## NaGaSSe, isolated sheet
PBE+SOC results
density of states N(E) averaged over approximately E<sub>F</sub> ± 0.2 eV: 1.380 states/eV per atom

## Pb3In5 (C222)
r²SCAN results
density of states N(E) averaged over approximately E<sub>F</sub> ± 0.2 eV: 0.477 states/eV per atom

## tantalum ditelluride, isolated sheet
PBE results
density of states N(E) averaged over approximately E<sub>F</sub> ± 0.2 eV: 0.966 states/eV per atom

## dhcp aluminum
r²SCAN results
density of states N(E) averaged over approximately E<sub>F</sub> ± 0.2 eV: 0.363 states/eV per atom
Fermi-surface average of v<sub>F</sub>: 13.79 10⁵ m/s

## hexagonal Ni2In (P63/mmc)
PBEsol results
remark: doubtful
density of states N(E) averaged over approximately E<sub>F</sub> ± 0.2 eV: 0.624 states/eV per atom

## Cu<sub>5</sub>Co<sub>3</sub> (P-6m2)
PBEsol results
density of states N(E) averaged over approximately E<sub>F</sub> ± 0.2 eV: 1.239 states/eV per atom
near-E<sub>F</sub> spin polarization: -74.82 %
maximum site-projected spin moment: 1.660 μ_B

## MgAg<sub>2</sub>In (Fm-3m), cell parameters taken from MgAg<sub>2</sub>Cd
r²SCAN results
density of states N(E) averaged over approximately E<sub>F</sub> ± 0.2 eV: 0.192 states/eV per atom
Fermi-surface average of v<sub>F</sub>: 14.99 10⁵ m/s

## NaZn2Al2 (I4/mmm)
PBEsol results
density of states N(E) averaged over approximately E<sub>F</sub> ± 0.2 eV: 0.337 states/eV per atom

## LiNbS<sub>3</sub> (R-3c), at 16 GPa
optB86b-vdW results
density of states N(E) averaged over approximately E<sub>F</sub> ± 0.2 eV: 0.105 states/eV per atom

## TaVS<sub>5</sub> (I4mm), cell parameters taken from TaNbS<sub>5</sub>
PBEsol results
density of states N(E) averaged over approximately E<sub>F</sub> ± 0.2 eV: 0.608 states/eV per atom
near-E<sub>F</sub> spin polarization: 25.35 %
maximum site-projected spin moment: 0.533 μ_B

## CsCl-type AgZn, -0.75% isotropic strain within the (001) plane
PBE results
density of states N(E) averaged over approximately E<sub>F</sub> ± 0.2 eV: 0.246 states/eV per atom
Fermi-surface average of v<sub>F</sub>: 14.61 10⁵ m/s
strain energy per atom: 0.318 meV/atom
avg. in-plane stress (+ = tension): -0.362 GPa

## VWSi4 (C2/m)
PBEsol results
density of states N(E) averaged over approximately E<sub>F</sub> ± 0.2 eV: 0.326 states/eV per atom